{"compound": "adsorbate-free Ru (0001) facet", "system": "C atom (in C5H16NSi2; bonded to 3 H and Si; one of 5 alike) of reacted SiMe3(NHSiMe3) (split into C5H16NSi2 (on Ru) and CH3 (on Ru)), adsorbate coverage of 0.99 per nm²", "method": "PBEsol ΔSCF on r2SCAN+rVV10 geometries", "remark": "its lab check passed, but had no case like this; other products may be lower", "binding energy Eb of the carbon 1s level with respect to the Fermi energy after calibration to one experimental line [eV]": 283.92}
{"compound": "Ir(111), with a quarter layer of O in fcc hollows (2×2)", "system": "C atom (bonded to 3 H and S) of intact adsorbed MeSH, coverage 0.98 per nm²", "method": "PBEsol ΔSCF on r2SCAN+rVV10 geometries", "remark": "its lab check passed, but had no case like this", "binding energy Eb of the carbon 1s level with respect to the Fermi energy after calibration to one experimental line [eV]": 284.73}
{"compound": "bare RuAl (110) substrate", "system": "C atom (bonded to H, 2 C and Co; one of 6 alike) of intact adsorbed CoCp2, adsorbate coverage of 1.00 per nm²", "method": "r2SCAN ΔSCF on r2SCAN+rVV10 geometries", "remark": "its lab check passed, but had no case like this; partly dissociated, with a bond stretched by over 18%; at best metastable, as a reacted form is lower", "binding energy Eb of the carbon 1s level with respect to the Fermi energy after calibration to one experimental line [eV]": 284.38}
{"compound": "Si(100)-(2×1), with one F on each dimer atom", "system": "C atom (in CO; bonded to O, and to 2 Si of the surface) of reacted CO (inserted into a surface Si-Si bond), coverage 0.85 per nm²", "method": "r2SCAN ΔSCF on r2SCAN+rVV10 geometries", "remark": "other products may be lower; less sure, as electrons probably drifted into a level that the hole pulls down", "C 1s core ionization energy (relative to the vacuum level of the surface with no adsorbate, calibrated using one experimental peak) [eV]": 291.65}
{"compound": "α-Al₂O₃ (0001) (hydroxylated, bridging OH: 15.3 nm⁻²)", "system": "C atom (bonded to 3 H and Al; one of 2 alike) of intact adsorbed AlHMe2, adsorbate coverage of 0.73 per nm²", "method": "HSE06 ΔSCF on r2SCAN+rVV10 geometries", "remark": "its lab check passed, but had no case like this", "C 1s core ionization energy (relative to the vacuum level of the surface with no adsorbate, calibrated using one experimental peak) [eV]": 287.62}
{"compound": "dried amorphous SiO2, with strained, exposed Si and 1.4 free OH per nm²", "system": "C atom (bonded to 3 H and Hf) of intact adsorbed Hf(MeCp)2Me(OMe), coverage 0.69 per nm²", "method": "PBEsol ΔSCF on r2SCAN+rVV10 geometries", "remark": "its lab check passed, but had no case like this; one small patch, and a learned potential made the glass; the surface is metastable, as it has a lower form", "C 1s core ionization energy (relative to the vacuum level of the surface with no adsorbate, calibrated using one experimental peak) [eV]": 288.28}
{"compound": "NH₂/NH-terminated a-Si₃N₄ (4.3 NH₂ nm⁻², 4.3 NH nm⁻²)", "system": "C atom (bonded to 3 H and C; one of 2 alike) of intact adsorbed AlMe2(OiPr), adsorbate coverage of 0.86 per nm²", "method": "r2SCAN ΔSCF on r2SCAN+rVV10 geometries", "remark": "its lab check passed, but had no case like this; one small patch, and a learned potential made the glass; the surface is metastable, as it has a lower form", "C 1s core ionization energy (relative to the vacuum level of the surface with no adsorbate, calibrated using one experimental peak) [eV]": 288.44}
{"compound": "Mo(110), with half a layer of O in threefold hollows (2×1)", "system": "C atom (in CH3; bonded to 3 H, and to 3 Mo of the surface) of reacted GaMe3 (split into C2H6Ga (on O) and CH3 (on Mo)), coverage 0.89 per nm²", "method": "PBEsol ΔSCF on r2SCAN+rVV10 geometries", "remark": "its lab check passed, but had no case like this; other products may be lower", "binding energy Eb of the carbon 1s level with respect to the Fermi energy after calibration to one experimental line [eV]": 283.91}